{"formula": "Ca₄TeO₇", "sg": "P2₁", "xc": "HSE", "net magnetic moment μ [μB per atom]": 0.0}
{"formula": "Mg₃W₂O₁₀", "sg": "Pbcn", "xc": "r²SCAN+U", "mass per unit volume [g/cm^3]": 5.96, "energy above the lowest-energy combination of other phases [meV/atom]": 129}
{"formula": "Cu2Zn5BeAl2Se4S6", "sg": "C222", "case": "As on Se's site", "xc": "the study of a defect in HSE06 (with r²SCAN's lattice and size correction)", "HSE06 defect acceptor level above the VBM [eV]": 0.74, "deepest defect level from the nearest band edge (HSE06) [eV]": 0.74}
{"formula": "Ca₂HgGa", "sg": "Pmc2₁", "xc": "revTPSS", "ΔH_f [eV atom⁻¹]": -0.5}